First-principles data

LAK on r2SCAN geometries gives a Zn atom (bonded to 4 O at 1.88 to 2.01 Å) in In-Ga-Zn oxide (amorphous, 5:1:6 metal atomic ratio) (defect-free, quenched sample 4) (remark: such values missed their lab check; a learned potential made the glass) a nuclear quadrupole coupling constant C_Q of ⁶⁷Zn of 17.3 MHz.

r2SCAN on HSE06 geometries gives magnesium incorporated on the silicon sublattice (Mg_Si) in 4H-SiC (4H polytype, charge +1, spin 3/2, on the quasi-cubic site of Si, about C3v symmetry, nucleus: Mg with 4 C at 2.11 to 2.16 Å, part of the defect, 2.11 Å from the atom with the most spin) a ²⁵Mg quadrupolar coupling constant CQ of 2.73 MHz and an integrated spin magnetization in the atom's Voronoi volume of 0.139 electrons.

transition-state theory on rev-vdW-DF2//r2SCAN+rVV10 gives the reaction H* + H* → H2(g) (recombinative desorption) at neighbouring atoms of two dimers in one row (Si-H and Si-H) on H-covered, 2×1-reconstructed Si0.25Ge0.75(001) surface (2.51 nm² cell) (remark: r2SCAN+rVV10 missed its lab check on barriers; one random arrangement of the alloy) a log10 k (k in s⁻¹) at 300 °C of -4.0, a log10 k (k in s⁻¹) at 400 °C of -1.3 and a log10 k (k in s⁻¹) at 500 °C of 0.7.

harmonic transition-state theory on RPBE//rev-vdW-DF2 predicts that the reaction CH3CHNCH3* → CH3CNCH3* + H* on Si-terminated MnP-type RhSi(011) (axes b < a < c) has a 200 °C forward rate constant, log10(k/s⁻¹) of 3.7, a 300 °C forward rate constant, log10(k/s⁻¹) of 5.2, a 400 °C forward rate constant, log10(k/s⁻¹) of 6.2, a log10 of the backward rate constant in site⁻¹ s⁻¹ at 300 °C and unit coverages of 5.6 and a log10 of the reactive sticking coefficient at 300 °C of -7.1.

transition-state theory on r2SCAN+rVV10 gives the ligand transfer O* + SO2Cl2 → O-SO2Cl* + Cl*, which hands Cl to a top Si atom (originally bonded to 4 O) on amorphous SiO2 with 1.4 free OH per nm² (1.45 nm² cell) (remark: not checked against measurements; one patch of a glass that a learned potential made; the site is in a strained three-membered ring; the surface is metastable, as it has a lower form) a log10 of the reaction rate per free site (s⁻¹) from the gas at 1 Torr and 150 °C of -18.5, a log10 of the reaction rate per free site (s⁻¹) from the gas at 1 Torr and 250 °C of -14.8, a log10 of the reaction rate per free site (s⁻¹) from the gas at 1 Torr and 350 °C of -12.4, a log10 of the unimolecular rate constant in s⁻¹ at 150 °C, adsorbed state to transition state of -13.3, a log10 of the unimolecular rate constant in s⁻¹ at 250 °C, adsorbed state to transition state of -8.4 and a log10 of the unimolecular rate constant in s⁻¹ at 350 °C, adsorbed state to transition state of -5.1.

transition-state theory on rev-vdW-DF2//r2SCAN+rVV10 gives the reaction O-H* + Ru(tmm)(CO)3 → O-Ru(CO)3(tmm·H)* (Ru(tmm)(CO)3 = tricarbonyl(trimethylenemethane)ruthenium) at a full inhibitor layer of (dimethylamino)trimethylsilane (bound by SiMe3(NMe2) + H* → SiC3H9* + C2H7N; 2.5 per nm²), less one molecule per cell, on amorphous Si2N2O with 1.7 NH2, 3.4 OH and 3.4 NH per nm² (1.18 nm² cell, gas at 10 Pa) (remark: not checked against measurements; its edge-sharing tetrahedra may be unusually reactive; one patch of a glass that a learned potential made; the product can fall back, so it assumes a further step that takes 1 s; the slab has a lower form; with estimated vibrations) a log10 of net reaction events per site per second at 150 °C, disregarding competing reactions of -24.4, a log10 of net reaction events per site per second at 250 °C, disregarding competing reactions of -22.4 and a log10 of net reaction events per site per second at 350 °C, disregarding competing reactions of -21.0.

DFT (PBEsol) predicts that the band of the Hf-Cl stretch of Cl bonded to Hf (mixed with the skeletal bend at Hf bonded to three Cl and three O; skeletal bend at Hf bonded to Cl and six O; one mode per cell) at the reacting site after the step O-H* + HfCl4 → O-HfCl3* + HCl on (-111) facet of monoclinic HfO2 hydroxylated to 2.3 terminal and 2.3 bridging OH sites per nm² (1.3 nm² cell) (remark: not checked against measurements; the product may have lower forms; less sure, as it couples to atoms that were held) has an IIR per cell (E ⊥ surface) of 7.9 km/mol.

r2SCAN-D4//ωB97X-D3(BJ) gives the gas-phase dissociative electron attachment e⁻ + Mo(MeCp)(NO) → Mo(MeCp)⁻ + NO (remark: not checked against measurements; a ground state's spin is unsure) a thermodynamic threshold (T = 0 K) of 2.80 eV.